DFT results

| Compound | Space group | Theory | Average volume per atom [Å3/atom] |
|---|---|---|---|
| YAl3N4 | Pmn21 | DFT (r2SCAN) | 11.6 |